MgGeO2(OH)2 (Cm) by HSE06+D3 → computed minimum direct band gap 5.62 eV, volumetric mass density 4.42 g/cm^3
SrZnAl2S5 (Pna2_1) by r²SCAN → ΔE_f -1.45 eV/atom
Nb3CrGaN (P2_13) by r²SCAN → largest atomic magnetic moment 2.94 μ_B, saturation magnetization 0.00 T, unsigned degree of spin polarisation at E_F 0.00 %, energy advantage of parallel spin alignment over the best alternative arrangement -51 meV per magnetic atom
In2Ti4N5 (R-3m) by r²SCAN → ΔE_f -1.40 eV/atom
Cu3FeGaRh3O9 (P3m1) by r2SCAN+U → computed band gap 0.87 eV
Li2Mg4BiSbTe2 (Cm) by r2SCAN+rVV10 → magnetic moment per atom 0.00 μ_B/atom
WOI2 (Pm) by r2SCAN+rVV10 → volumetric mass density 6.65 g/cm^3, energy relative to competing phases 245 meV/atom, cohesive energy (E_coh) 4.22 eV/atom
MgSbTe (R3m) by r2SCAN+rVV10 → magnetic moment per atom 0.00 μ_B/atom
Ti6Ge (C2/m) by r²SCAN → largest atomic magnetic moment 0.62 μ_B, saturation magnetization 0.00 T, unsigned degree of spin polarisation at E_F 0.00 %
Zn3PtO5 (Pmn2_1), NSP calculation by r²SCAN → volume 11.4 Å³ per atom
Fe2TiSi (Cmcm) by r²SCAN → ΔE_f -0.42 eV/atom
MgMn2Pd3 (P2/m) by r²SCAN → magnetic moment per atom 0.00 μ_B/atom
LiAlGe2As4 (I-4) by r2SCAN+rVV10 → volume 22.5 Å³ per atom
Ag2CuSO3F4 (P1) by HSE → computed minimum direct band gap 3.90 eV
NbMn3Os2 (R32), NSP calculation by r²SCAN → ΔE_f 0.38 eV/atom
WN2 (tungsten dinitride) (P-6m2) by GGA-PBEsol → volumetric mass density 12.46 g/cm^3, energy relative to competing phases 31 meV/atom; vs measured: WN2 (hexagonal): density = 7700 kg/m³
Ga3Te2 (R3m) by r2SCAN+rVV10 → volumetric mass density 4.54 g/cm^3, energy relative to competing phases 232 meV/atom, cohesive energy (E_coh) 2.92 eV/atom
zinc-blende aluminium phosphide by r²SCAN → ΔE_f -0.75 eV/atom; vs measured: formation enthalpy = -167 kJ/mol (zinc blende, 298 K)
BiPuO4 (R-3m) by HSE → computed band gap 1.85 eV
V2WO7 (P-1) by r2SCAN+U+rVV10 → largest atomic magnetic moment 0.92 μ_B, saturation magnetization 0.00 T, energy advantage of parallel spin alignment over the best alternative arrangement -1 meV per magnetic atom
MgNi5As4 (P2_1/m) by r2SCAN+rVV10 → volumetric mass density 7.25 g/cm^3, energy relative to competing phases 90 meV/atom, cohesive energy (E_coh) 4.16 eV/atom, N(E_F) 0.45 per eV per atom
Ta2WMn5Al (Imma) by r²SCAN → volume 13.9 Å³ per atom
Pd2S (P-421c) by r2SCAN+rVV10 → computed band gap 0.00 eV
Fe21Ga7O40 (P1) by r²SCAN → volumetric mass density 5.27 g/cm^3, energy relative to competing phases 37 meV/atom, cohesive energy (E_coh) 5.14 eV/atom, N(E_F) 0.17 per eV per atom
GeSb2Se5 (P-1) by r2SCAN+rVV10 → volume 27.9 Å³ per atom
CrRu7Si8 (R3) by r²SCAN → incompressibility 222 GPa
Rh3Sn (Pmmn) by r²SCAN → G-modulus 70 GPa, elastic modulus (E) 189 GPa
BaCoO2 (P3_121) by a test of r2SCAN+U's magnetic order (no splitting calculated) → mean altermagnetic spin-splitting energy calculated with the HSE06 hybrid functional 0.000 eV
GdCuZn2Cr8S16 (R3m) by r²SCAN → volumetric mass density 4.11 g/cm^3, energy relative to competing phases 36 meV/atom, cohesive energy (E_coh) 4.17 eV/atom
VSiF7 (P-3) by r2SCAN+U+rVV10 (remark: the magnetic order is undecided) → largest atomic magnetic moment 1.54 μ_B, saturation magnetization 0.18 T, energy advantage of parallel spin alignment over the best alternative arrangement 0.0 meV per magnetic atom
Mo2CrSi2 (P4/mbm) by GGA-PBEsol → volume 13.6 Å³ per atom
delafossite CuCoO2 (R-3m) by r2SCAN+U → computed minimum direct band gap 2.43 eV